{"compound": "AuSnSb2", "space_group": "Cmmm", "method": "r2SCAN+rVV10", "reflectance at 450 nm [%]": 85, "reflectance at 550 nm [%]": 87, "reflectance at 633 nm [%]": 87, "reflectance at 650 nm [%]": 87}
{"compound": "ReZnRa2O6", "space_group": "Fm-3m, cubic", "method": "r2SCAN meta-GGA", "reflectance at 450 nm [%]": 22, "reflectance at 550 nm [%]": 17, "reflectance at 633 nm [%]": 15, "reflectance at 650 nm [%]": 15}
{"compound": "Ga3Cu2Ti", "space_group": "Cmmm, orthorhombic", "method": "r2SCAN meta-GGA", "reflectance at 450 nm [%]": 54, "reflectance at 550 nm [%]": 51, "reflectance at 633 nm [%]": 52, "reflectance at 650 nm [%]": 53}
{"compound": "Mo5P4", "space_group": "I4/m, tetragonal", "method": "r2SCAN meta-GGA", "reflectance at 450 nm [%]": 48, "reflectance at 550 nm [%]": 52, "reflectance at 633 nm [%]": 52, "reflectance at 650 nm [%]": 52}
{"compound": "BiAuLa", "space_group": "R-3m, rhombohedral", "method": "r2SCAN+rVV10", "reflectance at 450 nm [%]": 47, "reflectance at 550 nm [%]": 42, "reflectance at 633 nm [%]": 41, "reflectance at 650 nm [%]": 41}
{"compound": "Pd4Ca2Sb3As", "space_group": "P-4m2, tetragonal", "method": "r2SCAN meta-GGA", "reflectance at 450 nm [%]": 26, "reflectance at 550 nm [%]": 55, "reflectance at 633 nm [%]": 66, "reflectance at 650 nm [%]": 68}
{"compound": "Y2Ru4Ge3P", "space_group": "P4mm", "method": "r2SCAN meta-GGA", "reflectance at 450 nm [%]": 38, "reflectance at 550 nm [%]": 44, "reflectance at 633 nm [%]": 44, "reflectance at 650 nm [%]": 45}
{"compound": "InMg2", "space_group": "P-1, triclinic", "method": "r2SCAN meta-GGA", "reflectance at 450 nm [%]": 85, "reflectance at 550 nm [%]": 87, "reflectance at 633 nm [%]": 86, "reflectance at 650 nm [%]": 86}
{"compound": "Ta3TiCa4N8", "space_group": "R-3m, rhombohedral", "method": "r2SCAN meta-GGA", "reflectance at 450 nm [%]": 28, "reflectance at 550 nm [%]": 21, "reflectance at 633 nm [%]": 19, "reflectance at 650 nm [%]": 17}
{"compound": "CrVC", "space_group": "P3m1, trigonal", "method": "r2SCAN meta-GGA", "reflectance at 450 nm [%]": 57, "reflectance at 550 nm [%]": 60, "reflectance at 633 nm [%]": 59, "reflectance at 650 nm [%]": 59}
{"compound": "MgGa2Al", "space_group": "P4/mmm", "method": "r2SCAN meta-GGA", "reflectance at 450 nm [%]": 87, "reflectance at 550 nm [%]": 85, "reflectance at 633 nm [%]": 85, "reflectance at 650 nm [%]": 86}
{"compound": "LaCu4P2", "space_group": "R-3m", "method": "r2SCAN meta-GGA", "reflectance at 450 nm [%]": 42, "reflectance at 550 nm [%]": 47, "reflectance at 633 nm [%]": 48, "reflectance at 650 nm [%]": 48}
{"compound": "IrCaP", "space_group": "Pmc21, orthorhombic", "method": "r2SCAN meta-GGA", "reflectance at 450 nm [%]": 47, "reflectance at 550 nm [%]": 38, "reflectance at 633 nm [%]": 39, "reflectance at 650 nm [%]": 40}
{"compound": "Ru4Zr3Hf", "space_group": "Pmmm, orthorhombic", "method": "r2SCAN meta-GGA", "reflectance at 450 nm [%]": 48, "reflectance at 550 nm [%]": 50, "reflectance at 633 nm [%]": 53, "reflectance at 650 nm [%]": 54}
{"compound": "ZnCuPtMn", "space_group": "F-43m, cubic", "method": "r2SCAN meta-GGA", "reflectance at 450 nm [%]": 58, "reflectance at 550 nm [%]": 57, "reflectance at 633 nm [%]": 57, "reflectance at 650 nm [%]": 57}
{"compound": "SnY6As3S2", "space_group": "C2/m, monoclinic", "method": "r2SCAN meta-GGA", "reflectance at 450 nm [%]": 33, "reflectance at 550 nm [%]": 29, "reflectance at 633 nm [%]": 29, "reflectance at 650 nm [%]": 29}
{"compound": "Au6AgHf", "space_group": "C2/m, monoclinic", "method": "r2SCAN meta-GGA", "reflectance at 450 nm [%]": 52, "reflectance at 550 nm [%]": 52, "reflectance at 633 nm [%]": 56, "reflectance at 650 nm [%]": 56}
{"compound": "Ga3CaBa3", "space_group": "P63/mmc, hexagonal", "method": "r2SCAN meta-GGA", "reflectance at 450 nm [%]": 52, "reflectance at 550 nm [%]": 52, "reflectance at 633 nm [%]": 50, "reflectance at 650 nm [%]": 51}
{"compound": "Ga2PdLu", "space_group": "Cmcm, orthorhombic", "method": "r2SCAN meta-GGA", "reflectance at 450 nm [%]": 49, "reflectance at 550 nm [%]": 54, "reflectance at 633 nm [%]": 55, "reflectance at 650 nm [%]": 55}
{"compound": "Cu6YGe2", "space_group": "P4/mmm, tetragonal", "method": "r2SCAN meta-GGA", "reflectance at 450 nm [%]": 52, "reflectance at 550 nm [%]": 56, "reflectance at 633 nm [%]": 61, "reflectance at 650 nm [%]": 62}
{"compound": "InAu6Pd5", "space_group": "Cmmm, orthorhombic", "method": "r2SCAN meta-GGA", "reflectance at 450 nm [%]": 51, "reflectance at 550 nm [%]": 57, "reflectance at 633 nm [%]": 61, "reflectance at 650 nm [%]": 62}
{"compound": "Ru3TiZr2", "space_group": "P4/mmm, tetragonal", "method": "r2SCAN meta-GGA", "reflectance at 450 nm [%]": 54, "reflectance at 550 nm [%]": 55, "reflectance at 633 nm [%]": 55, "reflectance at 650 nm [%]": 55}
{"compound": "Ni3AuAs8", "space_group": "R-3", "method": "r2SCAN meta-GGA", "reflectance at 450 nm [%]": 63, "reflectance at 550 nm [%]": 61, "reflectance at 633 nm [%]": 59, "reflectance at 650 nm [%]": 59}
{"compound": "IrMo3B3", "space_group": "Cmcm, orthorhombic", "method": "r2SCAN meta-GGA", "reflectance at 450 nm [%]": 55, "reflectance at 550 nm [%]": 61, "reflectance at 633 nm [%]": 64, "reflectance at 650 nm [%]": 65}